Computed values

crystal; system; functional; remark; result
pristine (111) facet of Ni; ordered monolayer of the thiol C12H23F3S (R-SH → RS* + ½ H2, R = 12,12,12-trifluorododecyl); r²SCAN+rVV10 on rev-vdW-DF2 geometries; this kind of calculation missed its lab check; energetically most favorable coverage on a per-molecule basis (out of 3.21, 3.85 and 4.81) 3.21 molecules/nm²
bare hexagonal La2O3(0001); ordered monolayer of the thiol C18H38S (R-SH → RS* + H*, R = octadecyl, H* on a surface anion); BEEF-vdW on rev-vdW-DF2 geometries; "this kind of calculation missed its lab check; at one density or more, includes a rearrangement of the surface"; energetically most favorable coverage on a per-molecule basis (out of 2.99, 3.74 and 4.99) 3.74 molecules/nm²
pristine (111) facet of Ir; ordered monolayer of the carboxylic acid C12H24O2 (R-COOH → RCOO* + ½ H2, R = undecyl); rev-vdW-DF2; this kind of calculation missed its lab check; energetically most favorable coverage on a per-molecule basis (out of 3.93, 4.49 and 5.24) 4.49 molecules/nm²
pristine (110) surface of rutile SnO₂; ordered monolayer of the thiol C11H24OS (R-SH → RS* + H*, R = 11-hydroxyundecyl, H* on a surface anion); rev-vdW-DF2; "this kind of calculation missed its lab check; sensitive to the slab's thickness"; energetically most favorable coverage on a per-molecule basis (out of 2.33, 3.11 and 4.66) 2.33 molecules/nm²
bare tetragonal SrTiO3(001), TiO2-ended; ordered monolayer of the phosphonic acid C4H11O3P (R-PO(OH)2 → RPO3H* + H*, R = butyl, H* on a surface anion); rev-vdW-DF2; "this kind of calculation missed its lab check; at one density or more, a proton has passed between the heads, so the equation gives their average form"; energetically most favorable coverage on a per-molecule basis (out of 2.2, 3.3 and 4.95) 3.30 molecules/nm²
uncoated wurtzite-phase ZnO (101̄0); ordered monolayer of the phosphonic acid C11H26NO3P (R-PO(OH)2 → RPO3H* + H*, R = 11-aminoundecyl, H* on a surface anion); optB88-vdW on rev-vdW-DF2 geometries; "this kind of calculation missed its lab check; at one density or more, a proton has passed between the heads, so the equation gives their average form; at one density or more, protons moved, so the layer isn't quite the equation's product"; energetically most favorable coverage on a per-molecule basis (out of 2.39, 2.98 and 3.98) 2.98 molecules/nm²
clean monoclinic HfO₂(1̄11); ordered monolayer of the carboxylic acid C7HF5O2 (R-COOH → RCOO* + H*, R = pentafluorophenyl, H* on a surface anion); rev-vdW-DF2; this kind of calculation missed its lab check; surface density that minimises the energy per molecule, of the two values 2.29 and 3.44 2.29 molecules/nm²
bare RuAl(110); ordered monolayer of the thiol C12H10S (R-SH → RS* + ½ H2, R = biphenyl-4-yl); BEEF-vdW on rev-vdW-DF2 geometries; "this kind of calculation missed its lab check; r2SCAN+rVV10's magnetism here may be an artefact; at one density or more, a ring has leant over, and binds through its carbons"; surface density that minimises the energy per molecule, of the two values 3.19 and 3.99 3.99 molecules/nm²
bare TiN(100); ordered monolayer of C6H6O (R-OH → RO* + ½ H2, R = phenyl); rev-vdW-DF2; "this kind of calculation missed its lab check; at one density or more, a ring has leant over, and binds through its carbons"; energetically most favorable coverage on a per-molecule basis (out of 3.2, 3.74 and 4.48) 3.20 molecules/nm²
pristine (110) facet of Ta; ordered monolayer of the phosphonic acid C7H9O3P (R-PO(OH)2 → RPO3H* + ½ H2, R = benzyl); BEEF-vdW on rev-vdW-DF2 geometries; this kind of calculation missed its lab check; energetically most favorable coverage on a per-molecule basis (out of 3.72, 4.35 and 5.21) 3.72 molecules/nm²
bare AlN(10-10); ordered monolayer of the sulfonic acid C10H5F17O3S (R-SO3H → RSO3* + H*, R = 1H,1H,2H,2H-perfluorodecyl, H* on a surface anion); optB88-vdW on rev-vdW-DF2 geometries; this kind of calculation missed its lab check; energetically most favorable coverage on a per-molecule basis (out of 2.16, 2.59 and 3.24) 3.24 molecules/nm²
bare rutile TiO2(110); ordered monolayer of the carboxylic acid C13H26O2 (R-COOH → RCOO* + H*, R = dodecyl, H* on a surface anion); rev-vdW-DF2; "this kind of calculation missed its lab check; sensitive to the slab's thickness; at one density or more, not every molecule is bonded to the surface; at one density or more, protons moved, so the layer isn't quite the equation's product"; energetically most favorable coverage on a per-molecule basis (out of 2.61, 3.49 and 5.23) 2.61 molecules/nm²
pristine (110) facet of Mo; ordered monolayer of the carboxylic acid C13H10O2 (R-COOH → RCOO* + ½ H2, R = biphenyl-4-yl); optB88-vdW on rev-vdW-DF2 geometries; "this kind of calculation missed its lab check; at one density or more, a carboxylate has bent over, and binds through its carbon too"; energetically most favorable coverage on a per-molecule basis (out of 3.58, 4.09 and 4.77) 3.58 molecules/nm²
bare CoSi2(111), ending in a Si-Co-Si trilayer; ordered monolayer of the thiol C8H18S (R-SH → RS* + ½ H2, R = octyl); r²SCAN+rVV10 on rev-vdW-DF2 geometries; this kind of calculation missed its lab check; energetically most favorable coverage on a per-molecule basis (out of 3.28, 4.1 and 5.47) 3.28 molecules/nm²
bare Ag(111); ordered monolayer of the carboxylic acid C12H24O2 (R-COOH → RCOO* + ½ H2, R = undecyl); rev-vdW-DF2; this kind of calculation missed its lab check; energetically most favorable coverage on a per-molecule basis (out of 3.97, 4.63 and 5.56) 5.56 molecules/nm²
bare Rh(111); ordered monolayer of the alkyne C8H6 (R-C≡CH → RCC* + ½ H2, R = phenyl); BEEF-vdW on rev-vdW-DF2 geometries; this kind of calculation missed its lab check; energetically most favorable coverage on a per-molecule basis (out of 3.22, 4.02 and 4.6) 4.02 molecules/nm²